Simulation summary

Formula	Symmetry	System	Functional	Result
IrPt	P4/nmm	(100) surface, 9.6 Å film	HSE06	mean density of states in a window of roughly ±0.2 eV centred on E_F 0.867 states/eV per atom
MoPtPd	-	film, in (110) orientation,, about 11 Å thick (on the ordered crystal's own axes), with Ni for the outermost Pd	HSEsol	mean density of states in a window of roughly ±0.2 eV centred on E_F 0.595 states/eV per atom
NbRhAs2	Pnma	(001) surface, 12.7 Å film	r²SCAN	mean density of states in a window of roughly ±0.2 eV centred on E_F 0.586 states/eV per atom
V8Co	I4/mmm	(110) surface, 6.2 Å film	LDA	mean density of states in a window of roughly ±0.2 eV centred on E_F 1.506 states/eV per atom
(311) face-centered cubic iridium surface	-	10.4 Å film	PBEsol	mean density of states in a window of roughly ±0.2 eV centred on E_F 1.120 states/eV per atom
(11-20) RhCoPt2 surface	R-3m	6.7 Å film	HSEsol	mean density of states in a window of roughly ±0.2 eV centred on E_F 0.348 states/eV per atom; spin polarization ratio near the Fermi energy -28.74 %; largest local spin magnetic moment μ_spin 2.387 μ_B
Ta2VSi2	P4/mbm	(100) surface, 6.4 Å film	N12	mean density of states in a window of roughly ±0.2 eV centred on E_F 0.994 states/eV per atom
(010) NbV2C surface	Cmcm	13.2 Å film	r²SCAN+D3(BJ)-ATM	mean density of states in a window of roughly ±0.2 eV centred on E_F 0.667 states/eV per atom